Calculated properties

Ir1 P1 Ti1(10-10) surface (space group P-62m), d_slab = 16.1 Å
functional: r2SCAN
average nearest-neighbor distance ⟨dNN⟩: 2.407 Å
slab thickness d between the centres of the outermost atoms: 14.86 Å
shortest interatomic contact: 2.313 Å

Ag1 Co2 F8 Ni1, film with its surfaces parallel to the (010) planes, ≈10-Å-thick layer with the outermost F substituted by Cl, indices in the ordered crystal's lattice basis
functional: PBEsol
average nearest-neighbor distance ⟨dNN⟩: 2.029 Å
out-of-plane distance between the outermost atoms: 10.35 Å
nearest-neighbor distance between a substituted site and the rest of the film: 2.266 Å

Cd2 S2 Te1 Zn1(1 0 0) surface (space group Imm2), d_slab = 6.2 Å
functional: HSE06
average nearest-neighbor distance ⟨dNN⟩: 2.464 Å
slab thickness d between the centres of the outermost atoms: 4.873 Å
shortest interatomic contact: 2.308 Å

Hf3 N7 Ti2 Zr2(1 0 0) surface (space group C2/m), d_slab = 9.8 Å
functional: r2SCAN
average nearest-neighbor distance ⟨dNN⟩: 2.116 Å
slab thickness d between the centres of the outermost atoms: 9.074 Å
shortest interatomic contact: 1.978 Å

D03 V₃Al(1 1 0) surface, d_slab = 6.4 Å
functional: r2SCAN
average nearest-neighbor distance ⟨dNN⟩: 2.540 Å
slab thickness d between the centres of the outermost atoms: 4.362 Å
shortest interatomic contact: 2.489 Å

SrAu4ZnIn, (100) film, about 7 Å thick, with Pt for the outermost Au
functional: PBEsol
average nearest-neighbor distance ⟨dNN⟩: 2.682 Å
out-of-plane distance between the outermost atoms: 5.196 Å
nearest-neighbor distance between a substituted site and the rest of the film: 2.524 Å

BaCuAs (space group I41md), (110) surface, 6.2 Å film
functional: HSE06
average nearest-neighbor distance ⟨dNN⟩: 2.602 Å
slab thickness d between the centres of the outermost atoms: 4.655 Å
shortest interatomic contact: 2.312 Å

In5Te2Se2S (space group R3m), (11-20) surface, 4.2 Å film
functional: PBEsol
average nearest-neighbor distance ⟨dNN⟩: 2.745 Å
slab thickness d between the centres of the outermost atoms: 2.909 Å
shortest interatomic contact: 2.526 Å

Fr1 Ga1 S1 Se1(1 0 0) surface (space group P-1), d_slab = 16.6 Å
functional: HSE06
average nearest-neighbor distance ⟨dNN⟩: 2.659 Å
slab thickness d between the centres of the outermost atoms: 15.86 Å
shortest interatomic contact: 2.223 Å

O6 Si2 V1(0 0 1) surface (space group C2/c), d_slab = 5.0 Å
functional: r2SCAN
average nearest-neighbor distance ⟨dNN⟩: 1.670 Å
slab thickness d between the centres of the outermost atoms: 4.580 Å
shortest interatomic contact: 1.635 Å

Ge1 Hf1 Ni1(1 1 0) surface (space group F-43m), d_slab = 8.2 Å
functional: r2SCAN
average nearest-neighbor distance ⟨dNN⟩: 2.442 Å
slab thickness d between the centres of the outermost atoms: 6.172 Å
shortest interatomic contact: 2.403 Å

Ca1 Cd2 Cs2 S4(0 1 0) surface (space group C2/m), d_slab = 4.2 Å
functional: HSE06
average nearest-neighbor distance ⟨dNN⟩: 2.647 Å
slab thickness d between the centres of the outermost atoms: 2.360 Å
shortest interatomic contact: 2.378 Å

LiMnF4 (space group P21/c), (010) surface, 7.0 Å film
functional: HSE06
average nearest-neighbor distance ⟨dNN⟩: 1.845 Å
slab thickness d between the centres of the outermost atoms: 6.640 Å
shortest interatomic contact: 1.809 Å

VNi (space group P4/mmm), (110) surface, 7.0 Å film
functional: r2SCAN
average nearest-neighbor distance ⟨dNN⟩: 2.448 Å
slab thickness d between the centres of the outermost atoms: 5.265 Å
shortest interatomic contact: 2.423 Å

Si2 Ta2 Ti1(1 0 0) surface (space group P4/mbm), d_slab = 9.9 Å
functional: r2SCAN
average nearest-neighbor distance ⟨dNN⟩: 2.514 Å
slab thickness d between the centres of the outermost atoms: 8.497 Å
shortest interatomic contact: 2.410 Å

Ag2 Ga1 S4 Sr1(1 0 0) surface (space group I-42m), d_slab = 6.7 Å
functional: r2SCAN
average nearest-neighbor distance ⟨dNN⟩: 2.403 Å
slab thickness d between the centres of the outermost atoms: 6.106 Å
shortest interatomic contact: 2.254 Å

Ga1 Ir3 Sc2(10-10) surface (space group P-3m1), d_slab = 11.5 Å
functional: r2SCAN
average nearest-neighbor distance ⟨dNN⟩: 2.611 Å
slab thickness d between the centres of the outermost atoms: 10.42 Å
shortest interatomic contact: 2.486 Å

Ag6 Pt5, film with its surfaces parallel to the (100) planes, around 9 Å thick, {211} surface in the parent cubic setting, substitutional Au on the outermost Pt sites
functional: PBEsol
average nearest-neighbor distance ⟨dNN⟩: 2.757 Å
out-of-plane distance between the outermost atoms: 8.197 Å
nearest-neighbor distance between a substituted site and the rest of the film: 2.754 Å

HfO2 (space group P42/nmc), (100) surface, 7.1 Å film
functional: r2SCAN
remark: doubtful: the cells may differ in a second way, such as a distortion that only some of them made, so their differences needn't come from the stated change
average nearest-neighbor distance ⟨dNN⟩: 2.004 Å
slab thickness d between the centres of the outermost atoms: 5.618 Å
shortest interatomic contact: 1.990 Å

Ge1 Mg2 O6 Si1(0 1 0) surface (space group P2₁/c), d_slab = 10.1 Å
functional: HSE06
average nearest-neighbor distance ⟨dNN⟩: 1.810 Å
slab thickness d between the centres of the outermost atoms: 9.624 Å
shortest interatomic contact: 1.647 Å

PbSe₂ (lead diselenide) (space group I4/mcm), (1 0 0) surface plane, d_slab = 6.4 Å
functional: r2SCAN
average nearest-neighbor distance ⟨dNN⟩: 2.601 Å
slab thickness d between the centres of the outermost atoms: 5.030 Å
shortest interatomic contact: 2.368 Å

Pb2HgS2I2 (space group C2/m), (010) surface, 11.1 Å film
functional: HSE06
average nearest-neighbor distance ⟨dNN⟩: 2.680 Å
slab thickness d between the centres of the outermost atoms: 9.195 Å
shortest interatomic contact: 2.333 Å

Ag1 Au1 Sc1 Y1, film with its surfaces parallel to the (110) planes, around 10 angstroms thick, outermost silver swapped out for zinc
functional: PBEsol
average nearest-neighbor distance ⟨dNN⟩: 2.834 Å
out-of-plane distance between the outermost atoms: 7.540 Å
nearest-neighbor distance between a substituted site and the rest of the film: 2.855 Å

Y3PdCu2 (space group P4/mmm), (110) surface, 9.7 Å film
functional: r2SCAN
average nearest-neighbor distance ⟨dNN⟩: 2.827 Å
slab thickness d between the centres of the outermost atoms: 7.562 Å
shortest interatomic contact: 2.801 Å

Hf1 N3 Nb1 Ti1(11-20) surface (space group P3m1), d_slab = 9.3 Å
functional: r2SCAN
average nearest-neighbor distance ⟨dNN⟩: 2.073 Å
slab thickness d between the centres of the outermost atoms: 7.840 Å
shortest interatomic contact: 1.963 Å

Ti3Nb2 (space group I4/mmm), (001) surface, 21.8 Å film
functional: r2SCAN
average nearest-neighbor distance ⟨dNN⟩: 2.816 Å
slab thickness d between the centres of the outermost atoms: 20.33 Å
shortest interatomic contact: 2.785 Å

LaRuCoB2 (space group I-4m2), (100) surface, 9.4 Å film
functional: r2SCAN
average nearest-neighbor distance ⟨dNN⟩: 2.183 Å
slab thickness d between the centres of the outermost atoms: 7.808 Å
shortest interatomic contact: 1.935 Å

Ca1 P1 Zr1(1 0 0) surface (space group P4/nmm), d_slab = 10.2 Å
functional: r2SCAN
average nearest-neighbor distance ⟨dNN⟩: 2.830 Å
slab thickness d between the centres of the outermost atoms: 8.509 Å
shortest interatomic contact: 2.658 Å

Ca2 Zn3(1 0 0) surface (space group Immm), d_slab = 6.6 Å
functional: r2SCAN
average nearest-neighbor distance ⟨dNN⟩: 2.764 Å
slab thickness d between the centres of the outermost atoms: 4.627 Å
shortest interatomic contact: 2.403 Å

Cl1 Eu1 F1(1 0 0) surface (space group P4/nmm), d_slab = 4.0 Å
functional: PBEsol
average nearest-neighbor distance ⟨dNN⟩: 2.537 Å
slab thickness d between the centres of the outermost atoms: 3.180 Å
shortest interatomic contact: 2.392 Å

Ir5 Ru4 V4(1 0 0) surface (space group I4/m), d_slab = 9.7 Å
functional: PBEsol
average nearest-neighbor distance ⟨dNN⟩: 2.497 Å
slab thickness d between the centres of the outermost atoms: 8.927 Å
shortest interatomic contact: 2.423 Å

CdInPS (space group R3m), (11-20) surface, 4.1 Å film
functional: HSE06
average nearest-neighbor distance ⟨dNN⟩: 2.472 Å
slab thickness d between the centres of the outermost atoms: 2.679 Å
shortest interatomic contact: 2.461 Å